Calculated properties

With r2SCAN+rVV10, we obtain for the band of the antisymmetric C-H stretch of CH3 bonded to O (6 modes per cell) at the reacting site after the step O-H* + Si(nPr)(OMe)3 → O-Si(OMe)3* + C3H8 on α-cristobalite SiO2(101) surface with 4.9 single silanol groups per nm² (cell area 1.6 nm²) (remark: the product may have lower forms) a mean length of the stretching bonds of 1.091 Å and a Cartesian force constant between the bond's two atoms (along the bond) of 30.4 eV/Å².
Calculations on the band of the Hf-N stretch of N bonded to two C and Hf (mixed with the rock of CH3 bonded to C; 2 modes per cell) at the reacting site after the step Hf(NEtMe)4 → Hf(NEtMe)3* + NEtMe* on clean silicon (100) surface with p(2×2) dimer buckling (cell area 1.2 nm²) with r2SCAN+rVV10 (remark: the product may have lower forms) yield a mean length of the stretching bonds of 2.001 Å, a Cartesian force constant between the bond's two atoms (along the bond) of 19.6 eV/Å² and a share of the named motion in the band of 33 %.
With r2SCAN+rVV10, we obtain for the band of the Ga-O stretch of O bonded to Ga and Hf (mixed with the Hf-O stretch of O bonded to Ga and Hf; one mode per cell) at the reacting site after the step O-H* + HfCl4 → O-HfCl3* + HCl on a-InGaZnO4 surface at a coverage of 6.9 OH/nm² (cell area 1.2 nm²) (remark: one small patch, and a learned potential made the glass; the product may have lower forms) a mean length of the stretching bonds of 1.840 Å, a Cartesian force constant between the bond's two atoms (along the bond) of 12.5 eV/Å² and a share of the named motion in the band of 59 %.
Calculations on the band of the Mo-O stretch of O bonded to Mo (one mode per cell) at the reacting site after the step MoO2Cl* → MoO2* + Cl* (earlier: MoO2Cl2 dissociates at its bond to Cl) on bare Ir(111) (1.0 nm² cell) with DFT-PBEsol (remark: the product may have lower forms) yield a mean length of the stretching bonds of 1.697 Å.
With r2SCAN+rVV10, we obtain for the band of the Si-N stretch of NH2 bonded to Si (2 modes per cell) at the reacting site after the step N-H* + Si(nPr)(OMe)3 → N-Si(nPr)(OMe)2* + MeOH on β-Si3N4(0001) with 6.0 NH2 and 6.0 NH per nm² (1.5 nm² cell) (remark: the product may have lower forms) a mean length of the stretching bonds of 1.725 Å and a Cartesian force constant between the bond's two atoms (along the bond) of 20.3 eV/Å².